## SiCl<sub>4</sub> adsorbed on H-terminated Si(110), with one H on each top Si atom, molecular adsorption, coverage 0.80 nm⁻²
RPA@PBEsol//r2SCAN+rVV10 results
remark: not checked against measurements
adsorption energy, defined as E(adsorbate/surface) − E(surface) − E(free adsorbate): -0.25 eV

## adsorbed NO on TMS-capped α-cristobalite SiO<sub>2</sub>(101), 2.4 O-TMS/nm² and 2.4 OH/nm², molecular adsorption, coverage 0.61 nm⁻²
rev-vdW-DF2//r2SCAN+rVV10 results
remark: not checked against measurements; one of several forms of this termination; at best metastable, as a reacted form is lower in r2SCAN+rVV10
adsorption energy, defined as E(adsorbate/surface) − E(surface) − E(free adsorbate): -0.23 eV

## CH<sub>3</sub>CHCH<sub>2</sub> adsorbed on Ir(211) with an O precoverage of 3.7 nm⁻², 1.09 nm² surface supercell
RPBE//rev-vdW-DF2 results
remark: the same calculation in rev-vdW-DF2 missed its lab check on clean surfaces
energy of adsorption (negative = exothermic): -0.47 eV
adsorption energy relative to that on the clean surface (positive = destabilized): 0.62 eV

## HBr adsorption complex on clean Ru(0001), molecular adsorption, coverage 0.99 nm⁻²
RPA@PBEsol//r2SCAN+rVV10 results
remark: not checked against measurements; at best metastable, as a reacted form is lower in r2SCAN+rVV10
adsorption energy, defined as E(adsorbate/surface) − E(surface) − E(free adsorbate): -0.36 eV

## C<sub>2</sub>H<sub>6</sub>/β-Ga<sub>2</sub>O<sub>3</sub>(010) (clean surface), molecular adsorption, coverage 0.73 nm⁻²
r2SCAN+rVV10 results
remark: the surface is metastable, as it has a lower form
adsorption energy, defined as E(adsorbate/surface) − E(surface) − E(free adsorbate): -0.63 eV

## MgCp2 adsorbed on bare Ge(100), with buckled dimers (p(2×2)), molecular adsorption, coverage 0.78 nm⁻²
rev-vdW-DF2//r2SCAN+rVV10 results
remark: the same calculation in r2SCAN+rVV10 missed its lab check; partly dissociated, with a bond stretched by over 18%
adsorption energy, defined as E(adsorbate/surface) − E(surface) − E(free adsorbate): -1.09 eV

## SiCl<sub>4</sub> on the bare (11-20) face of 4H-SiC, molecular adsorption, coverage 0.93 nm⁻²
RPA+rSE@PBEsol//r2SCAN+rVV10 results
remark: not checked against measurements; at best metastable, as a reacted form is lower in r2SCAN+rVV10
adsorption energy, defined as E(adsorbate/surface) − E(surface) − E(free adsorbate): -0.59 eV

## AlHF<sub>2</sub> adsorbed on the Al-terminated Al<sub>3</sub>Ti(110) surface
r2SCAN+rVV10//rev-vdW-DF2 results
remark: the same calculation in rev-vdW-DF2 missed its lab check
energy of adsorption (negative = exothermic): -2.13 eV
reaction energy of formation from solid aluminum, gaseous HF and gaseous H<sub>2</sub>: -4.30 eV

## AlMe3 adsorbed on fluorinated monoclinic HfO2(001), with 7.6 bridging F per nm², coverage 0.95 per nm², intact
RPBE-D3//r2SCAN+rVV10 results
remark: not checked against measurements; one of several forms of this termination; counts from the monomer, though the vapour can be largely dimers; the surface is metastable, as it has a lower form
adsorption energy, defined as E(adsorbate/surface) − E(surface) − E(free adsorbate): -1.27 eV

## SiMe3(OMe) adsorbed on Si0.5Ge0.5(100)-(2×1), with one H on each dimer atom, molecular adsorption, coverage 0.82 nm⁻²
ωB97M-V//r2SCAN+rVV10 results
remark: not checked against measurements; one random arrangement of the alloy
adsorption energy, defined as E(adsorbate/surface) − E(surface) − E(free adsorbate): -0.48 eV

## iPrOH adsorbed on bare TiN(111), ending in Ti, molecular adsorption, coverage 1.08 nm⁻²
rev-vdW-DF2 results
remark: the same calculation in r2SCAN+rVV10 missed its lab check; at best metastable, as a reacted form is lower in r2SCAN+rVV10
adsorption energy, defined as E(adsorbate/surface) − E(surface) − E(free adsorbate): -1.24 eV

## hexafluoroacetylacetone (enol) adsorbed on bare AlN(10-10), molecular adsorption, coverage 1.08 nm⁻²
rev-vdW-DF2//r2SCAN+rVV10 results
remark: not checked against measurements; at best metastable, as a reacted form is lower in r2SCAN+rVV10
adsorption energy, defined as E(adsorbate/surface) − E(surface) − E(free adsorbate): -3.08 eV